First-principles data

| crystal | space group | case | functional | remark | result | measured |
|---|---|---|---|---|---|---|
| Ti2TaRu3 | Cmmm | - | PET-MAD-S 1.6 (machine-learned potential) | - | bulk modulus B0 164 GPa | - |
| InMgSb | R3m | - | r2SCAN | - | density of states within about 0.2 eV of the Fermi energy 0.308 states/eV per atom | - |
| CoNi2Pd | P4/mmm | - | WC | - | magnetic moment 0.8 Bohr magnetons per atom | - |
| RbCaSbBr6 | P312 | - | HSE06 | - | computed E_gap 3.9 eV | - |
| Hf5Cd4Al | P4/mmm | - | HSE12s+SOC | - | computed E_gap 0.0 eV | - |
| NiAu2 | Cmmm | - | r2SCAN | doubtful: two programs disagree under PBEsol | lattice parameter a 4.091 Å; b-axis length 12.18 Å | - |
| indium monosulfide (InS) | Pnnm | - | r2SCAN | - | hole effective mass mh* harmonically averaged over directions 0.555 m_e | - |
| CsCa2BiO5 | Immm | - | TASK | doubtful | hole effective mass mh* harmonically averaged over directions 2.010 m_e | - |
| ferroelectric LiNbO3 | R3c | +2.25% shear strain between [0001] and [11-20] | r2SCAN | - | computed direct band gap 3.967 eV | unstrained LiNbO3 (R3c): smallest direct gap = 3.8 eV (single crystal, optical absorption) |
| TiNiZn5 | P4/mmm | +0.8% (001) biaxial strain | MS1 | - | density of states within about 0.2 eV of the Fermi energy 0.421 states/eV per atom | - |
| ScCoSiC | Pmc2_1 | - | PBEsol+DMFT | - | maximum long-time d-shell magnetic moment in the paramagnetic phase 0.180 μB; largest instantaneous d-shell magnetic moment 1.404 μB; quasi-particle mass in units of the bare band mass 1.249 | - |
| FeNbO3 | R-3 | - | PET-OMat-S (machine-learned potential) | - | V/N 12 A^3/atom | - |
| ZnAgSb | P6_3mc | - | SevenNet-0 (machine-learned potential) | doubtful: it relaxed to a cell whose proportions differ from the given one's by over 8% | shear modulus (VRH average) 8.85 GPa; E_Hill 25.17 GPa; c11 62.65 GPa; c12 50.16 GPa; c13 47.03 GPa; c33 75.79 GPa | - |
| Sr2CdZnO2Te2 | P3m1 | - | HSEsol | - | V/N 24 A^3/atom | - |
| Ag2HgPbS2Te2 | C2 | - | r2SCAN | - | mean bond length between the Pb site and its 2 nearest neighbours 2.587 Å | - |
| Ag2SnSSe2 | Cmc21 | - | r2SCAN | - | V/N 27 A^3/atom | - |